Simulation summary

formula & system & theory & remark & result \\
\hline
wurtzite Al0.75Sc0.25N with Ga on 8.33% of the cation sites & (0001) film at -1% biaxial strain, one quasi-random Al32Sc12Ga4N48 cell & r2SCAN+rVV10 & - & mean in-plane Born effective charge of Al (plane normal to c) 2.61 e; mean Z*_33 of Al (3 ∥ c) 2.72 e; mean in-plane Born effective charge of Ga (plane normal to c) 2.63 e; mean Z*_33 of Ga (3 ∥ c) 2.74 e; mean in-plane Born effective charge of Sc (plane normal to c) 3.01 e; mean Z*_33 of Sc (3 ∥ c) 3.21 e \\
aqueous conversion of [Co(C10H12N2O8)(H2O)]²⁻ (capped trigonal prismatic, quartet, ligand bound by 2 amine N and 4 carboxyl O) to [Co(C10H12N2O8)]²⁻ (octahedral, quartet, ligand bound by 2 amine N and 4 carboxyl O) & balanced by liquid water; ligand, in any protonation state: ethylenediaminetetraacetate & ωB97M-V/SMD//B3LYP-D4 with no outer waters & not checked against measurements & standard free energy change ΔG° at 25 °C -10.0 kJ/mol \\
the gas-phase dissociative electron attachment e⁻ + TaF5(PMe3) → TaF4(PMe3)⁻ (as loosely held pieces) + F & - & r2SCAN-D4//ωB97X-D3(BJ) & not checked against measurements & thermodynamic energy threshold E_thr at 0 K 5.39 eV \\
Rh(111) with a terrace F coverage of 9.1 nm⁻² & etch step *RhF2 + *F → RhF3(g) (the Rh is an adatom, and takes F from the terrace), 0.99 nm² surface cell & RPBE//r2SCAN+rVV10 & not checked against measurements; its electronic state is in doubt; r2SCAN+rVV10's magnetism here may be an artefact & E_rxn to the adsorbed product state -0.04 eV; ΔE_rxn with the product adsorbed in its lowest-energy form found -0.61 eV \\
an adlayer of Me-amd on Al-terminated RuAl(100) & 1.07 nm² cell, Me-amd: N,N'-dimethylacetamidinate & r2SCAN+rVV10//rev-vdW-DF2 & not checked against measurements; a forced packing, past saturation & adsorbate formation energy, averaged over all adsorbates at 4.7/nm², with respect to CH4(g), NH3(g) and H2(g) 3.91 eV; adsorbate formation energy, averaged over all adsorbates at 5.6/nm², with respect to CH4(g), NH3(g) and H2(g) 5.23 eV \\
amorphous InGaZnO4 & O atom (bonded to 1 In, 1 Ga and 2 Zn; 3.62 Å from the defect) at an O vacancy holding one H (charge -1; as H on metal; the missing O was bonded to 1 In, 1 Ga and 2 Zn; nearest metals Ga at 1.7 Å, Zn at 2.0 Å, Zn at 2.4 Å, In at 3.1 Å and Ga at 3.2 Å) & LAK on r2SCAN geometries & such values missed their lab check; a learned potential made the glass; it may ionize in a larger cell; metals trap two of the electrons, and in HSE06 such forms are almost never as stable as charge +1 & ¹⁷O quadrupolar coupling constant C_Q 2.69 MHz \\
polar orthorhombic ZrO2 (space group 29) with a cation-site Ce fraction of 6.25% & (111) layer under equibiaxial strain of -2%, one Zr30Ce2O64 special quasi-random cell, domain-wall-free switching through Pbcm with oxygen displaced across the cation layers & LDA & the same calculation in r2SCAN+rVV10 missed its lab check; real films switch at far lower fields & ideal coercive field from the steepest point of the switching energy profile, forward 15.4 MV/cm; intrinsic coercive field for backward switching, from the steepest slope of the energy path 14.0 MV/cm \\
gas-phase dissociation MoO2(acac) → MoO2 + acac & acac: acetylacetonato & PBE0-D3(BJ)//ωB97X-D3(BJ) & not checked against measurements & bond dissociation energy at 0 K 5.17 eV \\